DFT results

Formula, Symmetry, System, Method, Remark, Result
orthorhombic molybdenum chromium oxide MoCr3O8, Cmmm, -, DFT (PBEsol), doubtful: it includes the strain energy of another functional's geometry, formation enthalpy -2.00 eV per atom
trigonal Mg2STe, P3m1, "+2.4% biaxial strain in the (11-20) plane, other dimensions held", GW (G0W0@PBE), -, theoretical E_gap 2.46 eV
Ta2Nb3P5, P-6m2, -, DFT (PBE), -, cell volume per atom 16.0 Å3/atom
monoclinic Mg2GeSiN4, Pc, at 10 GPa, DFT (PBEsol), -, d_max from Mg to its first coordination shell 2.066 Å; (V − V0)/V0 -5.268 %
tetragonal In2Fe2CSe, P4mm, -1.6% biaxial strain in the (001) plane, DFT (PBEsol), -, N(E) within ~0.2 eV of EF 0.522 states/eV per atom; E_strained − E_unstrained 6.370 meV atom⁻¹; mean in-plane stress σ∥ (positive = tensile) -3.591 GPa
Y3Sc2InN6, Cm, -1.5% biaxial strain in the (010) plane, DFT (LDA), -, electron band mass 0.33 mₑ
CsLaZr2Se6, P-6m2, -, PET-OMat-S (machine-learned potential), -, cell volume per atom 28.1 Å3/atom
LaCu2Ge2, I4/mmm, -, DFT (PBEsol), -, formation enthalpy -0.60 eV per atom
W3Ru2Si10, C2/m, -, PET-OMat-S (machine-learned potential), -, cell volume per atom 13.6 Å3/atom
IrAl5Cu, P-6m2, +4.5% biaxial strain in the (0001) plane, DFT (PBE), -, theoretical E_gap 0.00 eV
trigonal strontium zirconium tin sulfide Sr2ZrSnS6, P-3m1, -, DFT (PBEsol), -, formation enthalpy -1.34 eV per atom
TeO3, R-3c, "-4.5% biaxial strain in the (0001) plane, other dimensions held", WC, -, theoretical smallest valence-to-conduction band gap at the same k-point 1.694 eV
monoclinic ruthenium cobalt palladium silicide RuCoPd2Si8, P2/m, at 2.5 GPa, DFT (PBE), -, unit-cell edge length a 6.933 Å; lattice parameter b 3.889 Å; unit-cell parameter c 7.031 Å; theoretical density 5.582 g/cm^3; mean distance to the closest neighbouring atom 2.361 Å
W4Mo3N7, P-6m2, -1.2% biaxial strain in the (11-20) plane, DFT (r2SCAN), -, relative change in the (11-20) interplanar spacing 0.825 %
tetragonal In2AlP2As, I-4m2, -, GFN1-xTB (tight binding), -, wavenumber of the lowest-lying optical phonon at the Brillouin zone centre (negative if imaginary) 32.33 cm⁻¹
trigonal CdGeSb2Te5, P3m1, -0.75% biaxial strain in the (0001) plane, rev-vdW-DF2, -, E_strained − E_unstrained 0.832 meV atom⁻¹; mean in-plane stress σ∥ (positive = tensile) -0.501 GPa